reaction cyclo[CH(SiH2)CHCHCHCH]* → (Cp)* + SiH2* on Si-terminated ZrSi2(021) (axes c < a < b) | rev-vdW-DF2 (remark: not checked against measurements) | Δ$_r$E for separately adsorbed species -0.24 eV
reaction CH$_2$CH* + O* → C$_2$H$_2$* + OH* on the Mo(111) surface | r2SCAN+rVV10//rev-vdW-DF2 (remark: not checked against measurements) | Δ$_r$E for separately adsorbed species -0.28 eV
amorphous Ta2O5 with 4.7 OH per nm², reaction Ru(dmbd)(CO)3 → Ru(dmbd)(CO)2* + CO (Ru(dmbd)(CO)3 = tricarbonyl(2,3-dimethylbutadiene)ruthenium), 1.27 nm² cell | ωB97M-V//r2SCAN+rVV10 (remark: not checked against measurements; one patch of a glass that a learned potential made; other bonds change too; the slab has a lower form) | reaction energy with the products still adsorbed, referenced to the separated reactants -0.15 eV | reaction energy including product desorption, relative to the separated reactants 0.12 eV | energy required to desorb the gaseous product 0.28 eV
Al(111) with 3.6 Br/nm² on the terrace, etch step *AlBr2 + *Br → AlBr3(g) (the Al is an adatom, and takes Br from the terrace), A = 1.10 nm² per surface cell | RPBE//r2SCAN+rVV10 (remark: not checked against measurements) | reaction energy to the separated products 0.00 eV | reaction energy with the products still adsorbed -0.30 eV | ΔE$_{des}$ of the gaseous product 0.30 eV
cyclo[CH$_2$CH$_2$CH$_2$CH$_2$CH$_2$CH$_2$]* + * → cyclo[CH$_2$CH$_2$CH$_2$CH$_2$CH$_2$CH]* + H* over Rh(211) | RPBE//rev-vdW-DF2 (remark: not checked against measurements) | Δ$_r$E for separately adsorbed species -0.05 eV
the reaction RuF* → Ru* + F* on Ru(0001) precovered with 7.9 SiF per nm², 1.02 nm² cell | optB88-vdW//rev-vdW-DF2 (remark: this method puts whole depositions too far uphill; the layer rearranges into a lower form than its reference; the layer has a lower arrangement that the search missed; the search may have missed a lower arrangement of the layer) | Δ$_r$E for separately adsorbed species -0.04 eV
reaction H2* + Cl* → HCl* + H* on Mo/N-terminated β-Mo2N(001) | optB88-vdW//rev-vdW-DF2 (remark: not checked against measurements) | Δ$_r$E for separately adsorbed species 1.70 eV
IrHF$_5$* → IrF$_5$* + H* on Al/Ir-terminated IrAl(110) | rev-vdW-DF2 (remark: this method puts whole depositions too far uphill) | Δ$_r$E for separately adsorbed species -0.98 eV
dissociation of adsorbed CH$_3$C into adsorbed CH$_2$C and an adsorbed H atom on Al-terminated γ-TiAl(110) | r2SCAN+rVV10//rev-vdW-DF2 (remark: not checked against measurements; the slab's lower magnetic state isn't used) | Δ$_r$E for separately adsorbed species 0.02 eV
clean TiN (100) facet, reaction MoCl5 → MoCl4* + Cl* at a full inhibitor layer of pivalic acid (bound by tBuCOOH → C5H9O2* + ½ H2; 3.9 per nm²), less one molecule per cell,, slab cell with a surface area of 1.78 nm² | r2SCAN+rVV10 (remark: not checked against measurements; a product has no bond to the surface, and might desorb) | reaction energy with the products still adsorbed, referenced to the separated reactants -2.26 eV
reaction Ru(CH3NC(CH3)NCH2)(Me-amd)(CO)2* → Ru(Me-amd)(CO)2* + CH3NC(CH3)NCH2* on Ru/Si-terminated CsCl-type RuSi(110), Me-amd: N,N'-dimethylacetamidinate | r2SCAN+rVV10//rev-vdW-DF2 (remark: this method puts whole depositions too far uphill) | Δ$_r$E for separately adsorbed species -0.78 eV
the reaction cyclo[CCCHCHCHCH]* → cyclo[CCCCHCHCH]* + H* on Ir(211) | r2SCAN+rVV10//rev-vdW-DF2 (remark: not checked against measurements) | Δ$_r$E for separately adsorbed species -0.14 eV
F-terminated Ge(100)-(2×1) (one F per dimer atom), etch step (*Ge)2(*GeF)GeF + F2(g) → (*Ge)2GeF2 + *GeF2 (F2 breaking the Ge-Ge dimer bond), 1.28 nm² slab model | rev-vdW-DF2//r2SCAN+rVV10 (remark: not checked against measurements) | product energy relative to the separated reactants -6.42 eV
methylated amorphous SiO2 (a model of SiOCH), with 2.8 Si-CH3 and 1.4 OH per nm², reaction O-H* + Ru(cymene)(chd) → O-Ru(chd)(cymene·H)* (Ru(cymene)(chd) = (1,3-cyclohexadiene)(p-cymene)ruthenium) at a full inhibitor layer of bis(dimethylamino)dimethylsilane (bound by SiMe2(NMe2)2 + H* → SiC4H12N* + C2H7N; 0.7 per nm²), 1.45 nm² cell | HSE06-D3(BJ)//r2SCAN+rVV10 (remark: not checked against measurements; one patch of a glass that a learned potential made; the slab may have a lower form) | reaction energy with the products still adsorbed, referenced to the separated reactants 0.34 eV
H-transfer step from adsorbed CH$_3$CH(CH$_3$)OH to the Co(0001) surface, CH$_3$CH(CH$_3$)OH* → CH$_3$C(CH$_3$)OH* + H* | r2SCAN+rVV10//rev-vdW-DF2 (remark: not checked against measurements) | Δ$_r$E for separately adsorbed species 0.30 eV
unterminated amorphous InGaZnO$_4$, reaction SiH2Cl2 → SiH2Cl* + Cl* (dissociative adsorption), lateral cell size 1.16 nm² | RPBE//r2SCAN+rVV10 (remark: not checked against measurements; one patch of a glass that a learned potential made) | reaction energy ΔE (separated reactants → product) -1.27 eV | reaction energy (from the separated reactants to the product, at the best site found) -1.74 eV